Simulation summary

Crystal; Space group; Functional; K_0 [GPa]
tetragonal CdCN2; No. 122; PBEsol; 51
CaCd2S3; C2/m; HSE12; 74